Within DFT (PBEsol), an isolated nickel adatom on a two-layer pseudomorphic nickel film on the (0001) surface of ruthenium (remark: the same calculation in r2SCAN+rVV10 missed its lab check on metal adatoms; it's partly embedded in the top layer; the added element's arrangement is assumed) is found to have an E_ad, free-atom reference (negative for exothermic adsorption) of -4.976 eV.
Within HSE06+D3(BJ)//r2SCAN+rVV10, a single C atom adsorbed on monolayer WS2 (remark: not checked against measurements) is found to have an E_ad, free-atom reference (negative for exothermic adsorption) of -1.733 eV.
Within RPBE, a single Al adatom on Ag(100) (remark: the same calculation in r2SCAN+rVV10 missed its lab check on metal adatoms) is found to have an E_ad, free-atom reference (negative for exothermic adsorption) of -2.638 eV.
Within RPBE, an individual H atom on the (0001) surface of Mg (remark: not checked against measurements) is found to have an E_ad, free-atom reference (negative for exothermic adsorption) of -2.251 eV.
a single Ta adatom on 3% biaxially tensile-strained Mo(110) was studied in r2SCAN+rVV10 (remark: this method missed its lab check on metal adatoms), where its E_ad, free-atom reference (negative for exothermic adsorption) equals -7.173 eV.
a single W adatom on Mn-substituted Al(111) (Mn in 1/4 of the top layer) was studied in DFT (PBEsol) (remark: the same calculation in r2SCAN+rVV10 missed its lab check on metal adatoms; the adatom is metastable, as it's lower once it enters or rearranges the surface; the adatom is partly embedded, or the surface buckles under it; the added element's arrangement is assumed), where its E_ad, free-atom reference (negative for exothermic adsorption) equals -7.150 eV.
an individual Fe atom on the (100) surface of Ni was studied in r2SCAN+rVV10 (remark: this method missed its lab check on metal adatoms), where its E_ad, free-atom reference (negative for exothermic adsorption) equals -4.544 eV.
Within r2SCAN+rVV10, a single Ni adatom on Ta(110) under 1.5% of biaxial compression (remark: this method missed its lab check on metal adatoms) is found to have an E_ad, free-atom reference (negative for exothermic adsorption) of -4.984 eV.
a lone Re ad-atom directly on TaC(100), with no layer in between was studied in RPBE (remark: the same calculation in r2SCAN+rVV10 missed its lab check on metal adatoms; functionals disagree on its spin), where its E_ad, free-atom reference (negative for exothermic adsorption) equals -3.586 eV.
a lone Fe adatom on an octahedrally coordinated (1T) SnS2 monolayer was studied in HSE06+D3(BJ)//r2SCAN+rVV10 (remark: the same calculation in r2SCAN+rVV10 missed its lab check on metal adatoms), where its E_ad, free-atom reference (negative for exothermic adsorption) equals -2.837 eV.
Within DFT (PBEsol), an individual Cl atom on the (111) surface of Au (remark: not checked against measurements) is found to have an E_ad, free-atom reference (negative for exothermic adsorption) of -2.730 eV.
an isolated B adatom on clean β-Mo2N(001) was studied in RPBE (remark: not checked against measurements), where its E_ad, free-atom reference (negative for exothermic adsorption) equals -6.478 eV.
Within r2SCAN+rVV10, an individual Sb atom on the (0001) surface of Os (remark: not checked against measurements) is found to have an E_ad, free-atom reference (negative for exothermic adsorption) of -4.815 eV.
Within RPBE, an individual Hf atom on the (111) surface of Ir (remark: the same calculation in r2SCAN+rVV10 missed its lab check on metal adatoms) is found to have an E_ad, free-atom reference (negative for exothermic adsorption) of -7.113 eV.
an isolated Ga atom on Cl–Si(111) with one Cl bonded to every outermost Si atom was studied in DFT (PBEsol) (remark: the same calculation in r2SCAN+rVV10 missed its lab check on metal adatoms), where its E_ad, free-atom reference (negative for exothermic adsorption) equals -1.852 eV.
a lone Re ad-atom directly on RuAl(110), with no layer in between was studied in rev-vdW-DF2 (remark: the same calculation in r2SCAN+rVV10 missed its lab check on metal adatoms), where its E_ad, free-atom reference (negative for exothermic adsorption) equals -5.909 eV.